Calculated properties

A surface Hf atom (bonded to 6 O, and to O and C of the adsorbate; 0.9 Å below the adsorbate-free surface's top heavy atom) beside intact adsorbed CO2 on bare m-HfO₂(1̄11) surface (coverage 0.76 per nm²) was studied in r2SCAN on r2SCAN+rVV10 geometries, where its ground-state QTAIM charge of Hf equals 2.65 e and its Q_Bader of Hf (final state, incl. core-hole charge) equals 2.78 e.